Simulation summary

germanium (Pm-3n) by DFT (PBEsol) (remark: doubtful: the k-mesh, or the interpolation on it, may be too coarse) -> density of states within about 0.2 eV of the Fermi level 0.474 states/eV per atom
Mg2ScCd (I4/mmm) by r2SCAN meta-GGA -> density of states within about 0.2 eV of the Fermi level 0.445 states/eV per atom
Sr3ScPt4 (P4/mmm) by HSE06 hybrid DFT (remark: doubtful) -> density of states within about 0.2 eV of the Fermi level 0.313 states/eV per atom
AuCuAgSn (Ama2), constrained to the AuCuNiSn lattice by DFT (PBEsol) -> density of states within about 0.2 eV of the Fermi level 0.252 states/eV per atom
ZnPbTi4N2 (P-6m2), (0001) plane strained biaxially by +1.6% by WC -> density of states within about 0.2 eV of the Fermi level 0.604 states/eV per atom
CoNi2Ge4 (C2/m), constrained to the CoPt2Ge4 lattice by r2SCAN meta-GGA -> density of states within about 0.2 eV of the Fermi level 0.451 states/eV per atom
V4Pt5Pd (P4/mmm) by HSE06 hybrid DFT -> density of states within about 0.2 eV of the Fermi level 0.450 states/eV per atom
TaCr4Al3 (P4/mmm) by DFT (PBEsol) -> density of states within about 0.2 eV of the Fermi level 0.682 states/eV per atom, spin polarisation near the Fermi level -2.55 %, largest spin moment on one atom 2.505 μB, orbital moment of the most magnetic element -0.025 μB
BaSrMgLaTe4 (P2/m) by r2SCAN+D4+SOC -> density of states within about 0.2 eV of the Fermi level 0.364 states/eV per atom
RuNiSi (P4/nmm), on the lattice of PtNiSi by TPSS -> density of states within about 0.2 eV of the Fermi level 0.979 states/eV per atom, spin polarisation near the Fermi level -19.37 %, largest spin moment on one atom 0.877 μB
ZrIrAl (P-62m), constrained to the ZrIrSn lattice by r2SCAN meta-GGA -> density of states within about 0.2 eV of the Fermi level 0.607 states/eV per atom
FeCo2Ni2 (R3m), (0001) plane strained biaxially by -0.75% by r2SCAN meta-GGA -> density of states within about 0.2 eV of the Fermi level 0.958 states/eV per atom, spin polarisation near the Fermi level -73.09 %, largest spin moment on one atom 2.726 μB
Ca5Au4Mg (P4/mmm) by OFR2 -> density of states within about 0.2 eV of the Fermi level 0.689 states/eV per atom
SrMoS3 (Pm-3m), under 1.5 GPa by DFT-LDA -> density of states within about 0.2 eV of the Fermi level 0.483 states/eV per atom
RuCo3 (P4/mmm), constrained to the FeCo3 lattice by DFT-LDA -> density of states within about 0.2 eV of the Fermi level 1.619 states/eV per atom, spin polarisation near the Fermi level -44.00 %, largest spin moment on one atom 1.568 μB
V2Cu3Ni3 (Pmmm), +2.4% uniaxial strain along [010] by TASK -> density of states within about 0.2 eV of the Fermi level 0.983 states/eV per atom, spin polarisation near the Fermi level 90.27 %, largest spin moment on one atom 2.158 μB
La2HfSn2 (Immm) by AM05 -> density of states within about 0.2 eV of the Fermi level 0.903 states/eV per atom
LaGa2Si2 (P-3m1), constrained to the LaAl2Si2 lattice by DFT (PBEsol) -> density of states within about 0.2 eV of the Fermi level 0.474 states/eV per atom
HfRh4In2Si (P4/mmm), (001) plane strained biaxially by -2% by HSE06 hybrid DFT -> density of states within about 0.2 eV of the Fermi level 0.301 states/eV per atom, mean in-plane stress, positive in tension -6.115 GPa
neptunium (P4/nmm), (001) plane strained biaxially by +1% by v2-sregTM -> density of states within about 0.2 eV of the Fermi level 2.144 states/eV per atom, mean Fermi velocity 2.071 10⁵ m/s
Ca2LuRuO6 (P4/mmm) by vdW-DF2 -> density of states within about 0.2 eV of the Fermi level 0.349 states/eV per atom, largest spin moment on one atom 1.700 μB
LaCoIr4 (Cmmm), under 10 GPa by DFT (PBEsol) -> density of states within about 0.2 eV of the Fermi level 1.248 states/eV per atom
In2Ga2STe5 (Cm), under biaxial strain of +4.5% in the (100) plane, other dimensions fixed by DFT (PBEsol) -> density of states within about 0.2 eV of the Fermi level 0.075 states/eV per atom, energy relative to the unstrained cell 22.35 meV/atom, mean in-plane stress, positive in tension 2.306 GPa
Rb3CrTe4 (I-43m), (001) plane strained biaxially by -1.5% by r2SCAN+rVV10 -> density of states within about 0.2 eV of the Fermi level 0.625 states/eV per atom, spin polarisation near the Fermi level 98.11 %, largest spin moment on one atom 2.391 μB